First-principles data

Within r²SCAN+U, MnAgF4(11-1) surface (P2_1/c) is found to have an E_surf of 0.39 J m⁻². AgCu2Pd2Y(010) surface (Imm2) was studied in DFT-r2SCAN, where its E_surf equals 1.52 J m⁻². InTh3C2(10-11) surface (P6_3/mmc) was studied in DFT-r2SCAN, where its E_surf equals 1.17 J m⁻². Within DFT-PBEsol, Al5Ge(001) surface (Cmmm) is found to have an E_surf of 0.95 J m⁻². Ag2Sr(121) surface (Imma) was studied in DFT-r2SCAN, where its E_surf equals 0.63 J m⁻². Within r²SCAN+rVV10, SnRhS(010) surface (P2_1/c) is found to have an E_surf of 1.35 J m⁻². Mn2Ca2As2O(11-1) surface (C2/m) was studied in DFT-r2SCAN, where its E_surf equals 0.96 J m⁻². C15b Ni4MgGd(100) surface was studied in DFT-r2SCAN, where its E_surf equals 1.78 J m⁻². CdHgTeSe(01-15) surface (R3m) was studied in r²SCAN+rVV10, where its E_surf equals 0.42 J m⁻². calcium-ferrite-type Ga2CaO4(101) surface (Pnma) was studied in DFT-r2SCAN, where its E_surf equals 1.37 J m⁻². Within DFT-r2SCAN, InZnPt6(113) surface (P4/mmm) is found to have an E_surf of 1.57 J m⁻². Nb2CaKO6(111) surface (Cmmm) was studied in r²SCAN+rVV10 (remark: perhaps lowered by a distortion), where its E_surf equals 1.44 J m⁻². Within DFT-r2SCAN, Ti2CaO5(111) surface (Pmmn) is found to have an E_surf of 0.96 J m⁻². GaWTi2(102) surface (P4/mmm) was studied in DFT-r2SCAN, where its E_surf equals 2.44 J m⁻². GaNi3Nb2(0001) surface (P6_3/mmc) was studied in DFT-r2SCAN, where its E_surf equals 2.17 J m⁻². TaY3N4(201) surface (Cmmm) was studied in r²SCAN+rVV10, where its E_surf equals 1.41 J m⁻². ScBiTe3(11-20) surface (R3m) was studied in r²SCAN+rVV10, where its E_surf equals 0.67 J m⁻². Within DFT-r2SCAN, cubic antiperovskite InMn3N(310) surface is found to have an E_surf of 1.17 J m⁻². SnIn2ZnP4(110) surface (I-42m) was studied in r²SCAN+rVV10, where its E_surf equals 0.90 J m⁻². The (211) surface of BiIn3Te2 (I4/mmm) was studied in DFT-r2SCAN, where its E_surf equals 0.35 J m⁻². Hf3YN4(0001) surface (R-3m) was studied in DFT-r2SCAN, where its E_surf equals 2.24 J m⁻². Within DFT-r2SCAN, Pd13Si2(131) surface (P-1) is found to have an E_surf of 1.51 J m⁻². Within r²SCAN+rVV10, C6N16(10-11) surface (P6_3/m) is found to have an E_surf of 0.14 J m⁻². Within r²SCAN+rVV10, Bi5GaCd2(11-1) surface (Cm) is found to have an E_surf of 0.47 J m⁻². PdSi64(110) surface (P-43m) was studied in DFT-r2SCAN (remark: may be polar), where its E_surf equals 1.64 J m⁻². Within DFT-r2SCAN, the (111) surface of W24Mo7Si (Fm-3m) is found to have an E_surf of 3.43 J m⁻². The (11-20) surface of Ba3Rh(CN)3 (P63/m) was studied in DFT-r2SCAN, where its E_surf equals 0.53 J m⁻². Al3LaCaO7(10-2) surface (P2_1) was studied in DFT-r2SCAN, where its E_surf equals 1.29 J m⁻². Within DFT-r2SCAN, the (110) surface of Hf4CN (I41md) is found to have an E_surf of 2.56 J m⁻². AlCo8Zr3(11-20) surface (R3m) was studied in DFT-r2SCAN, where its E_surf equals 2.37 J m⁻². MgZrB2O6(01-12) surface (R-3) was studied in DFT-r2SCAN, where its E_surf equals 0.91 J m⁻². IrMoTi2(110) surface (Fm-3m) was studied in DFT (LDA), where its E_surf equals 2.87 J m⁻².